Computed values

Compound	Case	Theory	Remark	Result
RhCp adsorbed on Si-terminated MnP-type RhSi(011) (axes b < a < c)	-	rev-vdW-DF2	-	net Bader charge on the adsorbate -0.23 e; work function change on adsorption (one adsorbate per 1.58 nm²) -0.52 eV; highest harmonic wavenumber of the adsorbate 3160 cm-1
AlCl3 adsorbed on bare CoSi2(111), ending in a Si-Co-Si trilayer	coverage 0.91 per nm², intact	r2SCAN+rVV10	-	net Bader charge on the adsorbate -0.07 e; work function change on adsorption 0.08 eV
Mo((CH3)3CNH)((CH3)3CN)(NH2) adsorbed on Mo/N-terminated β-Mo2N(001)	-	rev-vdW-DF2	the program warned about an electronic state	net Bader charge on the adsorbate -0.75 e; work function change on adsorption (one adsorbate per 1.62 nm²) -0.85 eV; highest harmonic wavenumber of the adsorbate 3420 cm-1
HfF4/TiN(100), clean surface	undissociated, 0.86 molecules/nm²	r2SCAN+rVV10	-	net Bader charge on the adsorbate -0.54 e; work function change on adsorption 0.22 eV
SiH4 adsorbed on Mo(110) precovered with 4.5 N(CH3)2 per nm²	1.12 nm² cell	rev-vdW-DF2	the layer rearranges into a higher form than its reference, and a lower one may exist; an adsorbed state may be short-lived; it may split as it lands	net Bader charge on the adsorbate -0.71 e; work function change on adsorption 0.13 eV; highest harmonic wavenumber of the adsorbate 2076 cm-1
atomic Cl adsorbed on Ni/Si-terminated NiSi(111) precovered with 6.9 Cl per nm²	cell cross-section 1.16 nm^2	rev-vdW-DF2	the layer rearranges into a higher form than its reference, and a lower one may exist	net Bader charge on the adsorbate -0.70 e; work function change on adsorption 0.00 eV; highest harmonic wavenumber of the adsorbate 335 cm-1
tricarbonyl(2,3-dimethylbutadiene)ruthenium adsorbed on hydroxylated monoclinic ZrO2(-111), with 4.5 bridging OH per nm²	undissociated, 0.75 molecules/nm²	r2SCAN+rVV10	-	net Bader charge on the adsorbate 0.00 e; vacuum level shift on adsorption 0.20 eV
N* on Al-terminated Al3Ti(110) (* = surface-bound atom)	-	rev-vdW-DF2	-	net Bader charge on the adsorbate -2.00 e; work function change on adsorption (one adsorbate per 1.4 nm²) -0.04 eV; highest harmonic wavenumber of the adsorbate 582 cm-1
CF3COOH on hydroxylated anatase TiO2(001) with 4.7 terminal OH per nm²	undissociated, 0.78 molecules/nm²	r2SCAN+rVV10	the real surface's reconstruction is left out	net Bader charge on the adsorbate -0.03 e; vacuum level shift on adsorption 0.26 eV
Ru(10-11) with adsorbed cyclo-C(CCH)CHCH(O)CHCH	-	rev-vdW-DF2	-	net Bader charge on the adsorbate -1.38 e; work function change on adsorption (one adsorbate per 0.93 nm²) -0.86 eV; highest harmonic wavenumber of the adsorbate 3051 cm-1
SiMe3Cl adsorbed on bare Si(100), with buckled dimers (p(2×2))	undissociated, 0.85 molecules/nm²	r2SCAN+rVV10	at best metastable, as a reacted form is lower in r2SCAN+rVV10	net Bader charge on the adsorbate 0.02 e; vacuum level shift on adsorption -1.32 eV
AlMe2Cl adsorbed on hydroxylated monoclinic HfO2(-111), with 2.3 terminal OH, 2.3 bridging OH and 2.3 H2O per nm²	undissociated, 0.76 molecules/nm²	r2SCAN+rVV10	a bond of the surface opens	net Bader charge on the adsorbate 0.06 e; vacuum level shift on adsorption 0.17 eV
3-hexyne adsorbed on diamond(100)-(2×1), with one H on each dimer atom	coverage 0.99 per nm², intact	r2SCAN+rVV10	-	net Bader charge on the adsorbate -0.01 e; vacuum level shift on adsorption -0.03 eV
Cu(111) with adsorbed CH3C(C)NC(CH3)NC(CH2)CH2	-	rev-vdW-DF2	-	net Bader charge on the adsorbate -1.13 e; work function change on adsorption (one adsorbate per 1.41 nm²) -0.99 eV; highest harmonic wavenumber of the adsorbate 3124 cm-1
SiHCl2/NbSi2(10-12) (Si-terminated)	-	rev-vdW-DF2	-	net Bader charge on the adsorbate -0.42 e; work function change on adsorption (one adsorbate per 1.53 nm²) 0.07 eV; highest harmonic wavenumber of the adsorbate 1519 cm-1
Ti(CH3)Cl adsorbed on Si-terminated C54-TiSi2(111)	-	rev-vdW-DF2	-	net Bader charge on the adsorbate 0.12 e; work function change on adsorption (one adsorbate per 1.36 nm²) 0.14 eV; highest harmonic wavenumber of the adsorbate 3013 cm-1
3-hexyne adsorbed on hydroxylated α-Al2O3(0001), with 15.3 bridging OH per nm²	undissociated, 0.73 molecules/nm²	r2SCAN+rVV10	-	net Bader charge on the adsorbate 0.02 e; vacuum level shift on adsorption 0.03 eV
BuPO3H2 adsorbed on dried amorphous SiO2, with strained, exposed Si and 1.4 free OH per nm²	coverage 0.69 per nm², intact	r2SCAN+rVV10	one small patch, and a learned potential made the glass; the surface is metastable, as it has a lower form; at best metastable, as a reacted form is lower in r2SCAN+rVV10	net Bader charge on the adsorbate -0.02 e; vacuum level shift on adsorption -0.81 eV
adsorbed PH3 on 4H-SiC(0001):H with every surface Si site bearing one H	undissociated, 1.02 molecules/nm²	r2SCAN+rVV10	-	net Bader charge on the adsorbate 0.00 e; vacuum level shift on adsorption 0.01 eV
Mo(cyclo[CCHCHCHCHCH]) adsorbed on Si-terminated Mo3Si(110)	-	rev-vdW-DF2	-	net Bader charge on the adsorbate -0.38 e; work function change on adsorption (one adsorbate per 1.35 nm²) -0.59 eV; highest harmonic wavenumber of the adsorbate 3116 cm-1
CHCC/Al3Ta(110) (Al-terminated)	-	rev-vdW-DF2	-	net Bader charge on the adsorbate -2.86 e; work function change on adsorption (one adsorbate per 1.4 nm²) 0.12 eV; highest harmonic wavenumber of the adsorbate 2948 cm-1
benzotriazole adsorbed on bare cubic TaN(100), distorted	coverage 0.65 per nm², intact	r2SCAN+rVV10	the thin slab distorts; the surface is metastable, as it has a lower form	net Bader charge on the adsorbate -1.05 e; work function change on adsorption -0.04 eV
Rh(CH3C(CH2)CH3)F5 on Al/Rh-terminated RhAl(110)	-	rev-vdW-DF2	some starts fell apart, so it may be short-lived	net Bader charge on the adsorbate -1.88 e; work function change on adsorption (one adsorbate per 1.77 nm²) -0.09 eV; highest harmonic wavenumber of the adsorbate 3110 cm-1
SiMeCl3 adsorbed on bare NiAl(110)	coverage 1.08 per nm², intact	r2SCAN+rVV10	at best metastable, as a reacted form is lower in r2SCAN+rVV10	net Bader charge on the adsorbate -0.05 e; work function change on adsorption -0.09 eV